According to PBE, TaRu3 (space group Pm-3m) has a lattice parameter along the a axis of 3.896 Å.
At the MACE-MPA-0+D3(BJ) (machine-learned potential) level, the neutral point defect Ca_Sr in CaSrSi (space group Pnma) (relative to the pure elements, supercell of 24 atoms) shows a formation energy of 0.02 eV.